Relaxed structures from a DFT study of these cases:
- H2 adsorbed on Cu2O(100) with 5.6 bridging OH per nm² (a model of copper's native oxide), carrying the product of Ru(cymene)(chd) → C16H21Ru* + H* (by C-H scission, and then H2O leaves to the gas, taking the surface's OH with it)
- the reaction Ru(cymene)(C6H7)* + H2 → RuH(C6H7)(cymene·H)* on Cu2O(100) with 5.6 bridging OH per nm² (a model of copper's native oxide), carrying the product of Ru(cymene)(chd) → C16H21Ru* + H* (by C-H scission, and then H2O leaves to the gas, taking the surface's OH with it)
- the reaction Ru(cymene)(C6H7)* + H2 → Ru(C6H7)(H2)* + cymene (with the co-reactant's H-H bond parted) on Cu2O(100) with 5.6 bridging OH per nm² (a model of copper's native oxide), carrying the product of Ru(cymene)(chd) → C16H21Ru* + H* (by C-H scission, and then H2O leaves to the gas, taking the surface's OH with it)

They can include metastable forms and reference structures, such as a clean host or a free molecule. Learned potentials proposed many of the starting structures, and made any amorphous part.

A slab (C16Cu64H36O39Ru), relaxed in r2SCAN+rVV10 with the first 56 atoms held:
156
Lattice="11.9648 0 0 0 11.9648 0 0 0 30" pbc="T T F"
H 2.984 0.804 6.008
H 8.967 0.816 6.012
H 5.975 3.802 6.002
H 11.955 3.81 6.005
H 2.991 6.791 6.003
H 8.97 6.787 6
H 5.982 9.79 6.003
H 11.963 9.783 6.015
O 5.976 2.989 6.521
O 11.957 2.994 6.521
O 2.989 5.976 6.522
O 8.971 5.975 6.521
O 5.98 8.975 6.521
O 11.962 8.967 6.53
O 2.984 11.954 6.526
O 8.966 11.963 6.525
Cu 1.565 0.014 7.71
Cu 4.402 0.014 7.711
Cu 7.549 0.019 7.712
Cu 10.384 0.017 7.71
Cu 1.411 3.013 7.706
Cu 4.558 3.011 7.706
Cu 7.394 3.013 7.707
Cu 10.54 3.014 7.707
Cu 1.57 6.001 7.707
Cu 4.406 5.999 7.709
Cu 7.552 5.999 7.706
Cu 10.388 6.001 7.708
Cu 1.416 8.988 7.714
Cu 4.563 8.997 7.707
Cu 7.397 8.995 7.708
Cu 10.542 8.988 7.713
O 5.975 0.001 8.656
O 2.984 2.989 8.651
O 8.967 2.991 8.653
O 5.98 5.982 8.652
O 11.962 5.983 8.652
O 2.992 8.972 8.655
O 8.968 8.971 8.656
O 11.957 11.963 8.655
Cu 2.983 1.487 9.713
Cu 5.978 1.505 9.71
Cu 8.969 1.488 9.714
Cu 11.959 1.503 9.708
Cu 2.985 4.491 9.708
Cu 5.98 4.481 9.716
Cu 8.97 4.493 9.71
Cu 11.96 4.482 9.714
Cu 2.989 7.469 9.715
Cu 5.978 7.486 9.708
Cu 8.969 7.469 9.718
Cu 11.961 7.485 9.71
Cu 2.986 10.476 9.71
Cu 5.977 10.463 9.717
Cu 8.969 10.476 9.71
Cu 11.958 10.46 9.715
O 9.005 0.002 10.792
O 6.026 2.99 10.792
O 11.934 2.993 10.781
O 2.938 5.976 10.795
O 9.091 5.976 10.798
O 0 8.968 10.783
O 5.855 8.971 10.774
O 2.972 11.961 10.797
Cu 4.509 2.943 11.83
Cu 1.472 2.955 11.828
Cu 4.493 5.969 11.786
Cu 7.56 5.976 11.817
Cu 7.375 8.979 11.789
Cu 10.414 8.958 11.789
Cu 7.5 0.008 11.851
Cu 7.524 3.014 11.868
Cu 10.48 3.021 11.895
Cu 1.496 6.076 11.944
Cu 10.556 6.065 11.935
Cu 1.447 8.987 11.926
Cu 4.396 8.994 11.894
Cu 1.495 11.929 11.898
Cu 4.48 11.963 11.857
Cu 10.496 11.951 11.88
O 6.02 5.975 12.823
O 8.881 8.979 12.817
O 5.995 0.011 12.909
O 2.983 2.893 12.859
O 9.001 3.049 12.978
O 2.932 9.005 13.012
O 0.011 11.898 12.979
O 0.048 6.19 13.078
Cu 11.739 10.151 13.658
Cu 0.029 1.553 13.839
Cu 6.063 1.591 13.846
Cu 6.085 4.414 13.798
Cu 3.192 4.468 13.76
Cu 3.217 7.391 13.83
Cu 8.904 7.399 13.768
Cu 6.044 7.541 13.799
Cu 6.013 10.388 13.846
Cu 8.922 10.565 13.768
Cu 3.105 1.38 13.888
Cu 9.016 1.452 13.883
Cu 0.078 4.523 13.851
Cu 9.062 4.63 13.912
Cu 3.148 10.574 13.941
Cu 11.799 7.781 14.083
O 3.426 5.895 14.9
O 0.082 3.032 14.955
O 6.095 3.023 15.022
O 6.02 8.945 15.016
O 8.93 11.956 15.004
O 3.213 0.023 15.135
O 8.996 6.072 15.066
H 4.327 5.869 15.252
C 11.555 9.199 15.363
H 0.906 3.001 15.46
H 6.935 3.02 15.498
H 9.836 6.228 15.529
H 6.844 8.952 15.519
H 9.725 11.88 15.546
H 4.08 0.053 15.559
H 9.414 8.734 15.736
H 1.679 9.588 15.817
C 10.319 9.191 16.133
H 1.656 5.791 16.158
C 0.665 9.723 16.201
H 0.312 11.841 16.186
H 11.279 5.001 16.481
H 3.196 7.657 16.564
C 0.439 11.036 16.929
C 1.08 6.14 17.008
Ru 11.767 7.997 17.146
C 11.699 5.726 17.174
H 9.036 5.452 17.538
C 10.409 9.657 17.476
H 1.328 11.313 17.5
H 3.827 5.458 17.571
C 3.104 7.516 17.647
H 10.52 11.794 17.747
H 5.098 6.676 17.777
C 11.174 10.912 17.831
C 1.679 7.071 17.894
H 4.457 9.154 17.962
C 4.076 6.404 18.055
H 9.546 9.451 18.109
H 2.755 9.616 18.085
C 10.921 6.194 18.261
C 3.477 8.831 18.319
C 9.512 5.733 18.478
H 8.913 6.516 18.944
H 11.472 10.862 18.882
C 0.903 7.552 18.988
H 9.494 4.863 19.14
H 4.051 6.247 19.137
C 11.528 7.116 19.15
H 3.538 8.727 19.406
H 1.315 8.279 19.674
H 10.933 7.54 19.951

A slab (C16Cu64H38O39Ru), relaxed in r2SCAN+rVV10 with the first 56 atoms held:
158
Lattice="11.9648 0 0 0 11.9648 0 0 0 30" pbc="T T F"
H 2.984 0.804 6.008
H 8.967 0.816 6.012
H 5.975 3.802 6.002
H 11.955 3.81 6.005
H 2.991 6.791 6.003
H 8.97 6.787 6
H 5.982 9.79 6.003
H 11.963 9.783 6.015
O 5.976 2.989 6.521
O 11.957 2.994 6.521
O 2.989 5.976 6.522
O 8.971 5.975 6.521
O 5.98 8.975 6.521
O 11.962 8.967 6.53
O 2.984 11.954 6.526
O 8.966 11.963 6.525
Cu 1.565 0.014 7.71
Cu 4.402 0.014 7.711
Cu 7.549 0.019 7.712
Cu 10.384 0.017 7.71
Cu 1.411 3.013 7.706
Cu 4.558 3.011 7.706
Cu 7.394 3.013 7.707
Cu 10.54 3.014 7.707
Cu 1.57 6.001 7.707
Cu 4.406 5.999 7.709
Cu 7.552 5.999 7.706
Cu 10.388 6.001 7.708
Cu 1.416 8.988 7.714
Cu 4.563 8.997 7.707
Cu 7.397 8.995 7.708
Cu 10.542 8.988 7.713
O 5.975 0.001 8.656
O 2.984 2.989 8.651
O 8.967 2.991 8.653
O 5.98 5.982 8.652
O 11.962 5.983 8.652
O 2.992 8.972 8.655
O 8.968 8.971 8.656
O 11.957 11.963 8.655
Cu 2.983 1.487 9.713
Cu 5.978 1.505 9.71
Cu 8.969 1.488 9.714
Cu 11.959 1.503 9.708
Cu 2.985 4.491 9.708
Cu 5.98 4.481 9.716
Cu 8.97 4.493 9.71
Cu 11.96 4.482 9.714
Cu 2.989 7.469 9.715
Cu 5.978 7.486 9.708
Cu 8.969 7.469 9.718
Cu 11.961 7.485 9.71
Cu 2.986 10.476 9.71
Cu 5.977 10.463 9.717
Cu 8.969 10.476 9.71
Cu 11.958 10.46 9.715
O 2.893 0.002 10.792
O 0.034 2.987 10.788
O 5.961 2.991 10.794
O 2.972 5.977 10.791
O 8.875 5.976 10.791
O 0.004 8.97 10.79
O 6.056 8.969 10.774
O 9.081 11.962 10.794
Cu 4.434 0.029 11.793
Cu 7.548 0.01 11.805
Cu 7.477 2.97 11.841
Cu 10.5 2.977 11.846
Cu 1.448 6.021 11.825
Cu 10.39 6.01 11.825
Cu 1.528 8.988 11.837
Cu 4.555 8.996 11.815
Cu 1.518 3.018 11.877
Cu 4.482 3.032 11.892
Cu 4.423 5.973 11.92
Cu 7.398 5.953 11.894
Cu 10.515 8.929 11.928
Cu 7.532 8.961 11.864
Cu 1.453 11.901 11.947
Cu 10.533 11.881 11.935
O 5.989 0.043 12.776
O 8.992 2.946 12.89
O 11.894 6.079 12.857
O 3.067 9.045 12.863
O 2.996 3.093 12.977
O 5.915 5.937 12.992
O 8.993 8.922 12.973
O 0.009 11.783 13.089
Cu 6.032 1.548 13.817
Cu 11.941 4.479 13.778
Cu 2.877 7.459 13.779
Cu 0.226 7.685 13.832
Cu 6.002 10.462 13.76
Cu 3.084 10.623 13.821
Cu 9.033 1.379 13.852
Cu 0.031 1.483 13.864
Cu 3.023 1.499 13.887
Cu 6.045 4.338 13.89
Cu 8.935 4.507 13.855
Cu 2.725 4.677 13.882
Cu 8.855 7.323 13.869
Cu 5.979 7.561 13.851
Cu 0.151 10.088 13.915
Cu 8.996 10.511 13.891
O 11.942 3.005 14.915
O 5.983 9.053 14.95
O 3.054 0.058 15.04
O 6.064 2.903 15.068
O 8.844 5.903 15.066
O 2.526 6.135 15.053
O 9.015 11.942 15.061
C 0.365 8.853 15.414
H 3.878 0.063 15.543
H 6.911 2.887 15.533
H 0.771 3.058 15.464
H 6.803 9.064 15.461
H 9.849 11.934 15.549
H 9.673 5.928 15.565
H 3.252 6.095 15.701
H 2.523 9.069 15.696
H 11.829 5.595 15.756
H 10.265 8.163 15.788
H 5.945 5.51 16.062
C 11.23 8.392 16.242
C 1.579 8.933 16.236
Ru 0.792 6.944 16.379
H 11.558 5.727 16.605
H 4.176 3.529 16.724
H 5.881 7.843 17.002
C 5.802 5.673 17.146
C 3.627 4.358 17.16
H 7.453 7.045 17.158
H 1.828 3.238 17.347
C 4.313 5.585 17.416
H 1.491 10.767 17.356
C 2.3 4.211 17.47
C 6.412 7.025 17.49
C 1.524 9.687 17.55
H 7.618 4.577 17.559
C 11.499 8.169 17.627
H 6.163 3.574 17.653
C 6.57 4.562 17.867
C 3.576 6.632 17.926
C 1.534 5.265 18.045
H 4.057 7.576 18.149
H 2.454 9.508 18.097
C 2.187 6.512 18.218
H 10.698 7.699 18.196
H 11.647 4.186 18.348
C 0.311 9.233 18.377
H 6.394 7.198 18.57
H 11.603 10.075 18.582
H 6.529 4.715 18.949
C 0.329 4.893 18.872
H 1.754 7.24 18.889
H 11.704 5.767 19.141
H 0.619 8.864 19.36
H 0.663 4.408 19.796

A slab (C16Cu64H38O39Ru), relaxed in r2SCAN+rVV10 with the first 56 atoms held:
158
Lattice="11.9648 0 0 0 11.9648 0 0 0 30" pbc="T T F"
H 2.984 0.804 6.008
H 8.967 0.816 6.012
H 5.975 3.802 6.002
H 11.955 3.81 6.005
H 2.991 6.791 6.003
H 8.97 6.787 6
H 5.982 9.79 6.003
H 11.963 9.783 6.015
O 5.976 2.989 6.521
O 11.957 2.994 6.521
O 2.989 5.976 6.522
O 8.971 5.975 6.521
O 5.98 8.975 6.521
O 11.962 8.967 6.53
O 2.984 11.954 6.526
O 8.966 11.963 6.525
Cu 1.565 0.014 7.71
Cu 4.402 0.014 7.711
Cu 7.549 0.019 7.712
Cu 10.384 0.017 7.71
Cu 1.411 3.013 7.706
Cu 4.558 3.011 7.706
Cu 7.394 3.013 7.707
Cu 10.54 3.014 7.707
Cu 1.57 6.001 7.707
Cu 4.406 5.999 7.709
Cu 7.552 5.999 7.706
Cu 10.388 6.001 7.708
Cu 1.416 8.988 7.714
Cu 4.563 8.997 7.707
Cu 7.397 8.995 7.708
Cu 10.542 8.988 7.713
O 5.975 0.001 8.656
O 2.984 2.989 8.651
O 8.967 2.991 8.653
O 5.98 5.982 8.652
O 11.962 5.983 8.652
O 2.992 8.972 8.655
O 8.968 8.971 8.656
O 11.957 11.963 8.655
Cu 2.983 1.487 9.713
Cu 5.978 1.505 9.71
Cu 8.969 1.488 9.714
Cu 11.959 1.503 9.708
Cu 2.985 4.491 9.708
Cu 5.98 4.481 9.716
Cu 8.97 4.493 9.71
Cu 11.96 4.482 9.714
Cu 2.989 7.469 9.715
Cu 5.978 7.486 9.708
Cu 8.969 7.469 9.718
Cu 11.961 7.485 9.71
Cu 2.986 10.476 9.71
Cu 5.977 10.463 9.717
Cu 8.969 10.476 9.71
Cu 11.958 10.46 9.715
O 9.011 0.001 10.792
O 6.036 2.991 10.792
O 11.929 2.992 10.781
O 2.941 5.975 10.795
O 9.09 5.976 10.797
O 5.855 8.971 10.774
O 11.961 8.968 10.784
O 2.965 11.961 10.796
Cu 7.505 0.014 11.848
Cu 4.515 2.947 11.825
Cu 1.471 2.957 11.822
Cu 4.495 5.961 11.786
Cu 7.562 5.972 11.819
Cu 7.373 8.98 11.791
Cu 10.414 8.956 11.796
Cu 4.476 0.006 11.852
Cu 7.531 3.012 11.874
Cu 10.479 3.017 11.902
Cu 1.496 6.066 11.942
Cu 10.554 6.059 11.934
Cu 1.447 8.978 11.921
Cu 4.391 8.99 11.886
Cu 1.49 11.916 11.901
Cu 10.497 11.937 11.887
O 2.985 2.897 12.849
O 6.023 5.965 12.825
O 8.878 8.979 12.82
O 5.995 0.032 12.898
O 9.004 3.045 12.99
O 2.931 8.995 13.008
O 0.009 11.869 12.987
O 0.046 6.171 13.075
Cu 11.754 10.125 13.681
Cu 0.044 1.527 13.839
Cu 6.088 4.41 13.807
Cu 0.091 4.5 13.84
Cu 3.187 4.469 13.758
Cu 3.209 7.382 13.832
Cu 8.899 7.4 13.772
Cu 6.016 7.541 13.785
Cu 5.988 10.409 13.829
Cu 8.914 10.562 13.774
Cu 3.087 1.382 13.877
Cu 9.019 1.446 13.891
Cu 6.061 1.601 13.851
Cu 9.055 4.629 13.92
Cu 3.125 10.571 13.931
Cu 11.806 7.752 14.095
O 0.106 3.01 14.946
O 3.422 5.89 14.906
O 6.092 3.024 15.037
O 5.943 8.959 14.98
O 8.931 11.95 15.013
O 3.179 0.022 15.123
O 8.985 6.073 15.073
H 4.326 5.864 15.252
H 0.933 2.981 15.445
C 11.583 9.165 15.383
H 6.933 3.017 15.512
H 9.825 6.231 15.537
H 6.726 8.952 15.544
H 9.73 11.868 15.549
H 4.042 0.05 15.556
H 9.427 8.76 15.727
H 1.713 9.478 15.861
C 10.343 9.175 16.144
H 1.653 5.728 16.152
C 0.701 9.635 16.24
H 0.402 11.76 16.263
H 11.274 4.92 16.424
H 3.197 7.576 16.638
H 7.688 7.471 16.847
C 1.061 6.058 16.998
C 0.505 10.94 16.992
C 11.681 5.636 17.135
Ru 11.749 7.915 17.147
H 7.394 7.944 17.345
H 9.014 5.307 17.494
C 10.433 9.608 17.498
H 3.776 5.337 17.571
H 1.397 11.184 17.572
C 3.08 7.4 17.712
H 10.605 11.734 17.816
H 5.058 6.523 17.87
C 1.645 6.966 17.916
C 11.232 10.832 17.885
C 4.023 6.257 18.103
H 4.452 9.002 18.124
H 9.559 9.413 18.118
C 10.888 6.071 18.226
H 2.757 9.489 18.212
C 9.499 5.556 18.439
C 3.456 8.684 18.439
H 11.523 10.75 18.937
H 8.882 6.289 18.958
C 0.849 7.432 19
H 9.526 4.65 19.052
C 11.472 6.991 19.131
H 3.96 6.055 19.176
H 3.483 8.542 19.523
H 1.247 8.146 19.706
H 10.862 7.394 19.931

A slab (C16Cu64H36O39Ru), relaxed in r2SCAN+rVV10 with the first 56 atoms held:
156
Lattice="11.9648 0 0 0 11.9648 0 0 0 30" pbc="T T F"
H 2.984 0.804 6.008
H 8.967 0.816 6.012
H 5.975 3.802 6.002
H 11.955 3.81 6.005
H 2.991 6.791 6.003
H 8.97 6.787 6
H 5.982 9.79 6.003
H 11.963 9.783 6.015
O 5.976 2.989 6.521
O 11.957 2.994 6.521
O 2.989 5.976 6.522
O 8.971 5.975 6.521
O 5.98 8.975 6.521
O 11.962 8.967 6.53
O 2.984 11.954 6.526
O 8.966 11.963 6.525
Cu 1.565 0.014 7.71
Cu 4.402 0.014 7.711
Cu 7.549 0.019 7.712
Cu 10.384 0.017 7.71
Cu 1.411 3.013 7.706
Cu 4.558 3.011 7.706
Cu 7.394 3.013 7.707
Cu 10.54 3.014 7.707
Cu 1.57 6.001 7.707
Cu 4.406 5.999 7.709
Cu 7.552 5.999 7.706
Cu 10.388 6.001 7.708
Cu 1.416 8.988 7.714
Cu 4.563 8.997 7.707
Cu 7.397 8.995 7.708
Cu 10.542 8.988 7.713
O 5.975 0.001 8.656
O 2.984 2.989 8.651
O 8.967 2.991 8.653
O 5.98 5.982 8.652
O 11.962 5.983 8.652
O 2.992 8.972 8.655
O 8.968 8.971 8.656
O 11.957 11.963 8.655
Cu 2.983 1.487 9.713
Cu 5.978 1.505 9.71
Cu 8.969 1.488 9.714
Cu 11.959 1.503 9.708
Cu 2.985 4.491 9.708
Cu 5.98 4.481 9.716
Cu 8.97 4.493 9.71
Cu 11.96 4.482 9.714
Cu 2.989 7.469 9.715
Cu 5.978 7.486 9.708
Cu 8.969 7.469 9.718
Cu 11.961 7.485 9.71
Cu 2.986 10.476 9.71
Cu 5.977 10.463 9.717
Cu 8.969 10.476 9.71
Cu 11.958 10.46 9.715
O 2.906 0.003 10.794
O 0.021 2.987 10.786
O 5.985 2.992 10.794
O 2.987 5.977 10.788
O 8.894 5.977 10.793
O 6.054 8.969 10.773
O 11.94 8.968 10.79
O 9.068 11.962 10.796
Cu 4.447 0.04 11.802
Cu 7.544 0.015 11.821
Cu 7.496 2.984 11.847
Cu 1.463 6.028 11.823
Cu 10.409 6.015 11.829
Cu 1.499 9.004 11.829
Cu 4.545 9.021 11.8
Cu 1.517 3.002 11.854
Cu 4.502 3.023 11.883
Cu 10.491 2.983 11.85
Cu 4.445 5.973 11.913
Cu 7.426 5.963 11.908
Cu 10.487 8.935 11.93
Cu 7.517 8.962 11.876
Cu 1.456 11.893 11.941
Cu 10.526 11.871 11.93
O 5.994 0.052 12.806
O 3.047 9.101 12.829
O 8.997 2.976 12.916
O 3.001 3.069 12.944
O 11.915 6.083 12.865
O 5.934 5.944 12.994
O 8.972 8.936 12.986
O 0.006 11.752 13.076
Cu 2.93 7.484 13.705
Cu 0.005 1.465 13.826
Cu 6.102 1.567 13.833
Cu 11.955 4.492 13.787
Cu 2.759 4.669 13.828
Cu 5.994 10.461 13.781
Cu 3.109 10.669 13.806
Cu 9.056 1.396 13.857
Cu 3.06 1.496 13.881
Cu 6.125 4.364 13.91
Cu 9.033 4.544 13.877
Cu 8.96 7.35 13.907
Cu 5.966 7.56 13.866
Cu 0.192 7.658 13.877
Cu 0.105 10.066 13.933
Cu 9.007 10.517 13.913
O 0.002 2.991 14.881
O 2.632 6.15 14.976
O 5.95 9.046 14.967
O 3.101 0.08 15.059
O 6.212 2.929 15.08
O 9.062 5.937 15.1
O 9.04 11.958 15.069
H 0.839 3.009 15.364
C 0.412 8.841 15.425
H 3.936 0.078 15.543
H 7.088 2.905 15.49
H 9.95 5.971 15.487
H 2.593 9.049 15.459
H 6.752 9.052 15.505
H 3.382 6.08 15.59
H 9.872 11.947 15.558
H 10.378 8.141 16.061
C 1.715 8.938 16.104
H 6.124 5.708 16.213
Ru 0.998 7.016 16.415
C 11.383 8.398 16.392
H 4.507 3.622 16.616
H 11.635 5.481 16.736
H 2.109 3.225 16.801
C 3.871 4.387 17.05
C 2.515 4.181 17.126
H 5.839 7.986 17.239
H 1.764 10.803 17.161
C 5.941 5.814 17.297
H 11.869 3.904 17.441
H 7.474 7.317 17.397
C 1.823 9.732 17.39
C 4.454 5.602 17.502
C 0.158 4.95 17.622
C 1.637 5.164 17.644
H 6.448 3.729 17.711
H 7.825 4.84 17.719
C 6.432 7.197 17.704
C 11.826 8.223 17.741
H 2.816 9.565 17.82
C 6.773 4.731 17.991
C 3.626 6.518 18.121
C 2.221 6.331 18.227
H 11.113 7.746 18.415
C 0.724 9.3 18.373
H 11.616 5.315 18.515
H 4.046 7.416 18.559
H 0.091 10.15 18.658
H 6.388 7.329 18.789
H 1.677 6.898 18.971
H 6.684 4.823 19.077
H 1.161 8.934 19.306

A slab (C16Cu64H38O39Ru), relaxed in r2SCAN+rVV10 with the first 56 atoms held:
158
Lattice="11.9648 0 0 0 11.9648 0 0 0 30" pbc="T T F"
H 2.984 0.804 6.008
H 8.967 0.816 6.012
H 5.975 3.802 6.002
H 11.955 3.81 6.005
H 2.991 6.791 6.003
H 8.97 6.787 6
H 5.982 9.79 6.003
H 11.963 9.783 6.015
O 5.976 2.989 6.521
O 11.957 2.994 6.521
O 2.989 5.976 6.522
O 8.971 5.975 6.521
O 5.98 8.975 6.521
O 11.962 8.967 6.53
O 2.984 11.954 6.526
O 8.966 11.963 6.525
Cu 1.565 0.014 7.71
Cu 4.402 0.014 7.711
Cu 7.549 0.019 7.712
Cu 10.384 0.017 7.71
Cu 1.411 3.013 7.706
Cu 4.558 3.011 7.706
Cu 7.394 3.013 7.707
Cu 10.54 3.014 7.707
Cu 1.57 6.001 7.707
Cu 4.406 5.999 7.709
Cu 7.552 5.999 7.706
Cu 10.388 6.001 7.708
Cu 1.416 8.988 7.714
Cu 4.563 8.997 7.707
Cu 7.397 8.995 7.708
Cu 10.542 8.988 7.713
O 5.975 0.001 8.656
O 2.984 2.989 8.651
O 8.967 2.991 8.653
O 5.98 5.982 8.652
O 11.962 5.983 8.652
O 2.992 8.972 8.655
O 8.968 8.971 8.656
O 11.957 11.963 8.655
Cu 2.983 1.487 9.713
Cu 5.978 1.505 9.71
Cu 8.969 1.488 9.714
Cu 11.959 1.503 9.708
Cu 2.985 4.491 9.708
Cu 5.98 4.481 9.716
Cu 8.97 4.493 9.71
Cu 11.96 4.482 9.714
Cu 2.989 7.469 9.715
Cu 5.978 7.486 9.708
Cu 8.969 7.469 9.718
Cu 11.961 7.485 9.71
Cu 2.986 10.476 9.71
Cu 5.977 10.463 9.717
Cu 8.969 10.476 9.71
Cu 11.958 10.46 9.715
O 9.011 0.001 10.792
O 6.034 2.991 10.792
O 11.933 2.992 10.781
O 2.94 5.975 10.795
O 9.09 5.976 10.797
O 5.858 8.971 10.774
O 11.959 8.968 10.784
O 2.963 11.961 10.796
Cu 7.504 0.015 11.848
Cu 4.515 2.948 11.827
Cu 1.474 2.959 11.823
Cu 4.495 5.962 11.786
Cu 7.562 5.972 11.819
Cu 7.375 8.982 11.792
Cu 10.413 8.959 11.796
Cu 4.474 0.006 11.852
Cu 7.531 3.011 11.872
Cu 10.482 3.015 11.9
Cu 1.495 6.068 11.942
Cu 10.553 6.059 11.934
Cu 1.446 8.977 11.92
Cu 4.392 8.989 11.884
Cu 1.489 11.915 11.902
Cu 10.496 11.936 11.888
O 6.023 5.966 12.824
O 8.879 8.982 12.822
O 5.993 0.034 12.897
O 2.987 2.9 12.853
O 9.006 3.042 12.985
O 2.931 8.993 13.006
O 0.008 11.867 12.989
O 0.045 6.172 13.075
Cu 11.755 10.124 13.687
Cu 0.049 1.526 13.838
Cu 6.088 4.41 13.807
Cu 0.093 4.501 13.838
Cu 3.192 4.472 13.762
Cu 3.21 7.382 13.833
Cu 8.897 7.401 13.771
Cu 6.017 7.543 13.783
Cu 5.986 10.412 13.828
Cu 8.914 10.565 13.778
Cu 3.083 1.382 13.878
Cu 9.017 1.445 13.892
Cu 6.061 1.602 13.851
Cu 9.052 4.626 13.916
Cu 3.121 10.568 13.929
Cu 11.805 7.751 14.099
O 0.112 3.01 14.944
O 3.427 5.893 14.911
O 6.093 3.025 15.038
O 5.943 8.961 14.978
O 8.929 11.952 15.017
O 3.172 0.02 15.121
O 8.985 6.071 15.068
H 4.331 5.869 15.255
H 0.94 2.983 15.441
C 11.582 9.162 15.388
H 6.934 3.019 15.512
H 9.826 6.229 15.53
H 6.725 8.955 15.542
H 4.033 0.047 15.557
H 9.729 11.872 15.553
H 9.424 8.76 15.731
H 1.712 9.473 15.87
H 1.649 5.728 16.146
C 10.341 9.173 16.149
C 0.699 9.63 16.248
H 0.395 11.755 16.27
H 11.271 4.915 16.416
H 3.196 7.569 16.643
H 7.675 7.448 16.84
C 1.057 6.054 16.994
C 0.502 10.935 17
C 11.676 5.63 17.129
Ru 11.746 7.91 17.148
H 7.357 7.9 17.342
H 8.995 5.332 17.482
C 10.433 9.601 17.505
H 3.772 5.331 17.574
H 1.396 11.182 17.577
C 3.075 7.393 17.717
H 10.607 11.727 17.837
H 5.051 6.516 17.886
C 1.639 6.959 17.916
C 11.233 10.823 17.896
C 4.016 6.249 18.111
H 4.443 9 18.127
H 9.558 9.405 18.124
C 10.883 6.061 18.22
H 2.745 9.48 18.225
C 9.493 5.541 18.429
C 3.45 8.677 18.446
H 11.528 10.732 18.946
H 9.526 4.611 19.004
H 8.887 6.255 18.987
C 0.841 7.422 19
C 11.464 6.979 19.128
H 3.945 6.045 19.183
H 3.482 8.531 19.529
H 1.239 8.135 19.709
H 10.851 7.381 19.928
